1. Hf2W3N5 in I4/mmm: PBEsol (remark: doubtful) density of states within about 0.2 eV of the Fermi level 0.387 states/eV per atom
2. monoclinic ScNbS4 (scandium niobium sulfide) in P2/m, +2.25% (100) biaxial strain, out-of-plane dimension fixed: rev-vdW-DF2 density of states within about 0.2 eV of the Fermi level 0.122 states/eV per atom, energy relative to the unstrained cell 9.837 meV/atom, mean in-plane stress, positive in tension 3.313 GPa
3. trigonal MoCo2Si6 (molybdenum cobalt silicide) in P-3m1, at p = 5 GPa: LDA (VWN) density of states within about 0.2 eV of the Fermi level 0.364 states/eV per atom
4. orthorhombic AuSn8Sb (gold tin antimonide) in C222, (001) plane strained biaxially by +1.5%: PBEsol density of states within about 0.2 eV of the Fermi level 0.462 states/eV per atom, energy relative to the unstrained cell 2.910 meV/atom, mean in-plane stress, positive in tension 1.020 GPa
5. AgNS2 in Imm2, at 2 GPa: PBE+D3(BJ) density of states within about 0.2 eV of the Fermi level 0.444 states/eV per atom, mean Fermi velocity 4.268 10⁵ m/s
6. cubic KCrBr3 (potassium chromium bromide) in Pm-3m: PBEsol density of states within about 0.2 eV of the Fermi level 0.154 states/eV per atom, spin polarisation near the Fermi level 100 %, largest spin moment on one atom 3.647 μB
7. SrZrPt2Bi2 in R3m, +2.25% biaxial strain in the (0001) plane, other dimensions held: PBE density of states within about 0.2 eV of the Fermi level 0.177 states/eV per atom, energy relative to the unstrained cell 14.39 meV/atom, mean in-plane stress, positive in tension 3.650 GPa
8. orthorhombic Co4HfZrSi4 (cobalt hafnium zirconium silicide) in Cmmm, strained +1.8% in shear between [010] and [100]: PBE density of states within about 0.2 eV of the Fermi level 0.507 states/eV per atom, energy relative to the unstrained cell 1.575 meV/atom, shear stress 2.079 GPa
9. monoclinic TiPt2CoSi4 (titanium platinum cobalt silicide) in Pm: PBEsol density of states within about 0.2 eV of the Fermi level 0.397 states/eV per atom
10. trigonal MgCu2SiSe4 in P-3m1: optB88-vdW density of states within about 0.2 eV of the Fermi level 0.472 states/eV per atom
11. RuCo2Ag in P3m1: PBE density of states within about 0.2 eV of the Fermi level 0.970 states/eV per atom, mean Fermi velocity 3.073 10⁵ m/s, spin polarisation near the Fermi level -9.16 %, largest spin moment on one atom 1.738 μB, Drude plasma energy (mean over directions) 5.223 eV, Drude plasma energy (in the basal plane) 5.879 eV
12. TaWRu6 in P4/mmm: TPSS density of states within about 0.2 eV of the Fermi level 1.035 states/eV per atom
13. orthorhombic GeSi4C in Imm2: PW91 density of states within about 0.2 eV of the Fermi level 0.041 states/eV per atom
14. monoclinic Pt2Co2GeSi3 in Pm: r2SCAN density of states within about 0.2 eV of the Fermi level 0.155 states/eV per atom
15. orthorhombic WNbC2 (tungsten niobium carbide) in Pmm2: PW91 density of states within about 0.2 eV of the Fermi level 0.610 states/eV per atom, mean Fermi velocity 3.680 10⁵ m/s
16. CoPt in Pm-3m: r2SCAN+rVV10 density of states within about 0.2 eV of the Fermi level 0.772 states/eV per atom, mean Fermi velocity 4.578 10⁵ m/s, spin polarisation near the Fermi level -77.30 %, largest spin moment on one atom 2.196 μB; vs experimental value: CoPt (CuAuI type, P4/mmm): ordered moment = 1.6 μB (for Co, ordered)
17. tetragonal intermetallic PtCu3Al4 in P4/mmm, (001) plane strained biaxially by +3%: PBE density of states within about 0.2 eV of the Fermi level 0.269 states/eV per atom
18. trigonal MoTaS2Se2 in P3m1, -4.5% (0001) biaxial strain, out-of-plane dimension fixed: PBE density of states within about 0.2 eV of the Fermi level 0.488 states/eV per atom
19. trigonal WNb3Mo2C3 (tungsten niobium molybdenum carbide) in P3m1: LDA density of states within about 0.2 eV of the Fermi level 0.377 states/eV per atom
20. cubic intermetallic ReMn2Sn in Fm-3m: LDA (remark: doubtful) density of states within about 0.2 eV of the Fermi level 0.895 states/eV per atom, mean Fermi velocity 2.311 10⁵ m/s
21. orthorhombic intermetallic CoFe in Cmmm, uniaxially strained by -1% along [001]: vdW-DF density of states within about 0.2 eV of the Fermi level 0.856 states/eV per atom, mean Fermi velocity 3.586 10⁵ m/s, spin polarisation near the Fermi level -67.01 %, largest spin moment on one atom 2.568 μB; vs experimental value: unstrained CoFe (Pm-3m): ordered moment = 2.8 μB (for Fe, ordered alloy, approximate, neutron diffraction and magnetization)
22. Ta2NbC3 in I4/mmm: rSCAN density of states within about 0.2 eV of the Fermi level 0.267 states/eV per atom
23. AuAl in Pnma, on the lattice of AuGa: PBE density of states within about 0.2 eV of the Fermi level 0.212 states/eV per atom
24. A15 Ta3Au in Pm-3n: WC density of states within about 0.2 eV of the Fermi level 1.389 states/eV per atom
25. tetragonal MgZn5Sb4 (magnesium zinc antimonide) in P-42m, at p = 4.5 GPa: r2SCAN (remark: doubtful) density of states within about 0.2 eV of the Fermi level 0.140 states/eV per atom
26. orthorhombic LiPdSi2 (lithium palladium silicide) in Cmcm, constrained to the LiNiSi2 lattice: LDA density of states within about 0.2 eV of the Fermi level 0.324 states/eV per atom
27. monoclinic PtTiP2Cl2 in P2/m: PBE (remark: doubtful) density of states within about 0.2 eV of the Fermi level 0.296 states/eV per atom
28. Ni3CuAl4 in R-3m, +2% biaxial strain in the (0001) plane: rVV10 density of states within about 0.2 eV of the Fermi level 0.355 states/eV per atom, energy relative to the unstrained cell 9.472 meV/atom
29. α-MnTe in P63/mmc, -3% biaxial strain in the (0001) plane: LDA (remark: doubtful) density of states within about 0.2 eV of the Fermi level 0.221 states/eV per atom
30. B20 NiSi in P213, +3% uniaxial strain along [110], other dimensions held: AM05 density of states within about 0.2 eV of the Fermi level 0.338 states/eV per atom, energy relative to the unstrained cell 8.370 meV/atom, uniaxial stress, positive in tension 7.601 GPa
31. cubic intermetallic Li2MgPb in Fm-3m: rev-vdW-DF2 density of states within about 0.2 eV of the Fermi level 0.259 states/eV per atom, mean Fermi velocity 8.515 10⁵ m/s
32. tetragonal Cd2TeS in P4/mmm: PBE density of states within about 0.2 eV of the Fermi level 0.225 states/eV per atom, mean Fermi velocity 4.907 10⁵ m/s, shear modulus (Hill average) 26.60 GPa, Young's modulus (Hill average) 69.01 GPa, elastic constant C11 90.28 GPa, elastic constant C12 45.74 GPa